DFT results

1. cubic ordered Sc0.75Al0.25N (Pm-3m, #221), O_i[0], supercell of 32 atoms: PBEsol (remark: doubtful: the moment doesn't fit the electron count, so bands are partly filled on this k-mesh) net spin moment of the cell 1.832 μB, largest spin moment on one atom 0.329 μB